Simulation summary

tetragonal tristrontium aluminate (space group No. 139) | DFT (r2SCAN) | lattice thermal conductivity along the most conductive direction at room temperature (r2SCAN) 10.23 W/(m K)
orthorhombic LaInO3 (space group Pnma) | DFT (r2SCAN) | lattice thermal conductivity along the most conductive direction at room temperature (r2SCAN) 3.99 W/(m K)
α-SrSiO3 (space group C2/c) | DFT (r2SCAN) | lattice thermal conductivity along the most conductive direction at room temperature (r2SCAN) 3.72 W/(m K)
ilmenite-type zinc metasilicate (space group No. 148) | DFT (r2SCAN) | lattice thermal conductivity along the most conductive direction at room temperature (r2SCAN) 14.60 W/(m K)
tetragonal BaY2PdO5 (space group No. 127) | DFT (r2SCAN) | lattice thermal conductivity along the most conductive direction at room temperature (r2SCAN) 3.88 W/(m K)
tetragonal MgGaAlTe4 (space group No. 82) | DFT (r2SCAN) | lattice thermal conductivity along the most conductive direction at room temperature (r2SCAN) 6.21 W/(m K)
beta-strontium orthosilicate | DFT (r2SCAN) | lattice thermal conductivity along the most conductive direction at room temperature (r2SCAN) 2.28 W/(m K)
Mn2FeTaO6 (space group R3), temperature: 300 | DFT (r2SCAN) (remark: without scattering by spins) | lattice thermal conductivity along the most conductive direction at room temperature (r2SCAN) 5.59 W/(m K) | isotopically pure average lattice thermal conductivity at room temperature (r2SCAN, BTE) 5.32 W/(m K) | a-axis lattice thermal conductivity at room temperature (r2SCAN, phonon BTE) 5.59 W/(m K) | component of the lattice thermal conductivity tensor along b at room temperature (DFT-r2SCAN, BTE) 5.59 W/(m K) | phonon thermal conductivity along the c axis at room temperature from r2SCAN Boltzmann transport calculations 4.78 W/(m K)
ScAlO3 perovskite (space group Pnma) | DFT (r2SCAN) | lattice thermal conductivity along the most conductive direction at room temperature (r2SCAN) 12.66 W/(m K)
tetragonal LaZnSbO (space group No. 129), temperature: 300 | DFT (r2SCAN) | lattice thermal conductivity along the most conductive direction at room temperature (r2SCAN) 4.75 W/(m K) | isotopically pure average lattice thermal conductivity at room temperature (r2SCAN, BTE) 3.66 W/(m K) | four-phonon scattering fraction for heat-carrying modes at room temperature from the Boltzmann transport equation with r2SCAN 13.3 % | mean free path above which phonons carry half of the heat at room temperature (Boltzmann transport, r²SCAN) 14.8 nm | a-axis lattice thermal conductivity at room temperature (r2SCAN, phonon BTE) 4.75 W/(m K) | component of the lattice thermal conductivity tensor along b at room temperature (DFT-r2SCAN, BTE) 4.75 W/(m K)
monoclinic SrGa2As2 (space group No. 10) | DFT (r2SCAN) | lattice thermal conductivity along the most conductive direction at room temperature (r2SCAN) 5.78 W/(m K)
AlTaO4 (space group Pbcn) | DFT (r2SCAN) | lattice thermal conductivity along the most conductive direction at room temperature (r2SCAN) 14.09 W/(m K)
triclinic Ca3Al3N5 (space group No. 2) | DFT (r2SCAN) | lattice thermal conductivity along the most conductive direction at room temperature (r2SCAN) 6.49 W/(m K)
monoclinic PbZrO4 (space group No. 13), temperature: 300 | DFT (r2SCAN) | lattice thermal conductivity along the most conductive direction at room temperature (r2SCAN) 10.06 W/(m K) | isotopically pure average lattice thermal conductivity at room temperature (r2SCAN, BTE) 8.74 W/(m K) | four-phonon scattering fraction for heat-carrying modes at room temperature from the Boltzmann transport equation with r2SCAN 3.3 % | mean free path above which phonons carry half of the heat at room temperature (Boltzmann transport, r²SCAN) 43.8 nm | a-axis lattice thermal conductivity at room temperature (r2SCAN, phonon BTE) 9.42 W/(m K) | component of the lattice thermal conductivity tensor along b at room temperature (DFT-r2SCAN, BTE) 6.74 W/(m K)
trigonal ZrGe2O6 (space group No. 162) | DFT (r2SCAN) | lattice thermal conductivity along the most conductive direction at room temperature (r2SCAN) 17.77 W/(m K)
melilite-type Ba2ZnGe2O7 | DFT (r2SCAN) | lattice thermal conductivity along the most conductive direction at room temperature (r2SCAN) 2.46 W/(m K)